HSE06 run on wurtzite AlN (P63mc, No. 186), Sc substitutional on Al paired with a Ti substitutional on Al, charge -1, spin 1, about Cs symmetry, nucleus: Al with 4 N at 1.86 to 1.90 Å, 2.92 Å from the atom with the most spin, mean of 2 alike finished: ²⁷Al quadrupolar coupling constant = -2.38 MHz, EFG asymmetry parameter η = 0.74, net spin within the atom's Voronoi cell = 0.023 electrons, atomic s spin population ρ_s (PAW sphere) = 0.001 electrons, spin-up minus spin-down p occupation in the atom's PAW sphere = 0.001 electrons, d-orbital spin population in the atom's PAW sphere = 0.004 electrons
DD-PBE0 on HSE06 geometries run on α-Al2O3, Ru substitutional on Al, charge 0, spin 1/2, about C3 symmetry, nucleus: Al with 6 O at 1.84 to 2.02 Å, 2.67 Å from the atom with the most spin finished: ²⁷Al quadrupolar coupling constant = 4.15 MHz, net spin within the atom's Voronoi cell = 0.001 electrons